First-principles data

zinc-blende HgS | PET-OMat-S (machine-learned potential) (remark: doubtful: it includes the strain energy of another functional's geometry) | structural energy difference relative to the P3221 form -4.09 meV/atom
SrLa2P2Cl2 (Cc), (001) biaxial strain, ε = -0.5% | PBE | calculated E_g 1.15 eV